First-principles data

Off-center O on the Mo site in trimolybdenum silicide (Pm-3n) was studied in r2SCAN + defect scattering theory (remark: not checked against measurements), where its residual resistivity in the dilute limit equals 23.9 μΩ cm per at.%.
Within transition-state theory on r2SCAN+rVV10, the reaction Mo(NtBu)2(NMe2)2 → Mo(NtBu)2(NMe2)* + NMe2* (with further changes of bonds; Mo(NtBu)2(NMe2)2 = bis(tert-butylimido)bis(dimethylamido)molybdenum) on model native oxide of Cu: Cu$_{2}$O(100), bridging OH coverage 5.6 per nm² (lateral cell area 1.43 nm², under 10 Pa of gas) (remark: this method missed its lab check on sticking probabilities; a lower path may exist; other bonds change too; the product can fall back, so it assumes a further step that takes 1 s; with estimated vibrations) is found to have a log10 of the net rate per site in s⁻¹, ignoring competing reactions (150 °C) of -2.4, a log10 of the net rate per site in s⁻¹, ignoring competing reactions (250 °C) of -3.1, a log10 of the net rate per site in s⁻¹, ignoring competing reactions (350 °C) of -4.4 and a log10 of the net rate per site in s⁻¹, ignoring competing reactions (450 °C) of -6.4.
Within optB88-vdW//rev-vdW-DF2, the reaction MoCl5* → MoCl4* + Cl* on Mo(110) precovered with 6.2 O per nm² (1.12 nm² cell) (remark: the same calculation in rev-vdW-DF2 missed its lab check on clean surfaces' barriers; the saddle has no imaginary mode on a rigid slab; the layer rearranges into a higher form than its reference, and a lower one may exist) is found to have an energy of the transition state relative to the gas-phase reactant of -5.09 eV.
Within LAK + defect scattering theory, Co on Ni's site in Ni2Al3 (P-3m1) (remark: not checked against measurements) is found to have a residual resistivity in the dilute limit (averaged over directions) of 1.79 μΩ cm per at.%.
Within ωB97X-D3(BJ), the gas-phase protolysis WH2Cp2 + HCOOH → WH(HCOO)Cp2 + H2 is found to have an activation entropy at 298 K and 1 bar (from separated reactants, singlet path) of -155.9 J/(mol K) and a zero-point contribution to the activation enthalpy (from separated reactants, singlet path) of -10.2 kJ/mol.
Within DFT (PBEsol), monoclinic P21/c Hf$_{0.5}$Zr$_{0.5}$O$_{2}$ co-doped with La (6.25%) and Ta (6.25%) on the cation sublattice (fully relaxed, single Hf$_{14}$Zr$_{14}$La$_{2}$Ta$_{2}$O$_{64}$ SQS) is found to have a mean static permittivity (at fixed strain) of 21.0, a lowest principal static permittivity (at fixed strain) of 17.0, a middle principal static permittivity (at fixed strain) of 21.9 and a highest principal static permittivity (at fixed strain) of 24.1.
Within r2SCAN meta-GGA, the 24 Ga atoms in non-crystalline In-Ga oxide of metal composition In:Ga = 2:1 (quenched, defect-free, sample ID 1) (remark: such values missed their lab check; a learned potential made the glass) is found to have a mean size of the quadrupole coupling C_Q of ⁷¹Ga (over all) of 18.1 MHz, a mean size of the quadrupole coupling C_Q of ⁷¹Ga (over the 15 bonded to 4 O) of 18.1 MHz and a mean size of the quadrupole coupling C_Q of ⁷¹Ga (over the 9 bonded to 5 O) of 18.1 MHz.
Au on Si's site next to interstitial O in diamond cubic Si (Fd-3m) (charge +1, Cs symmetry, atom: the defect's O, with 2 Si as neighbours) was studied in r2SCAN meta-GGA, where its on-site force constant (stiffest axis, with all other atoms held) equals 54.8 eV/Å², its on-site force constant (middle axis, with all other atoms held) equals 3.14 eV/Å² and its on-site force constant (softest axis, with all other atoms held) equals 1.45 eV/Å².
wurtzite AlN with Sc on 8.33% of the cation sites (stress-free, one quasi-random Al44Sc4N48 cell, lowest unconstrained path found for polarization reversal in 48 formula units) was studied in DFT (PBEsol) (remark: not checked against measurements), where its switching barrier equals 81.0 meV per formula unit.
Within PBE0-D3(BJ)//ωB97X-D3(BJ), the gas-phase dissociative ionization e⁻ + FeCp(CO)2 → FeCp(CO) + CO⁺ + 2 e⁻ (remark: not checked against measurements) is found to have a thermochemical threshold energy at 0 K of 15.31 eV.
Within rev-vdW-DF2, CCHO on Ir(111) is found to have a net Bader charge on the adsorbate of -0.39 e, a work function change on adsorption (one adsorbate per 1.03 nm²) of 0.28 eV and a highest harmonic wavenumber of the adsorbate of 2817 cm-1.
Within LC-ωPBE-D3(BJ)/SMD//B3LYP-D4, Ge–F bond cleavage in [GeF$_{4}$-F]⁻ by OH⁻ in aqueous solution (microsolvated by 3 extra waters, 1 mol/L etchant, associative route) (remark: this method missed its lab check; continuum solvation is poor at so high a charge) is found to have a Gibbs energy of the reactant complex relative to the separated reactants (25 °C) of 43.3 kJ/mol, a Gibbs energy of the first transition state relative to the separated reactants (Ge-O forms and H transfer, 25 °C) of 49.4 kJ/mol, a Gibbs energy of the intermediate relative to the separated reactants (adduct, 25 °C) of -66.7 kJ/mol, a Gibbs energy of the second transition state relative to the separated reactants (Ge-F breaks, 25 °C) of -7.3 kJ/mol and a Gibbs energy of the product complex relative to the separated reactants (25 °C) of -46.5 kJ/mol.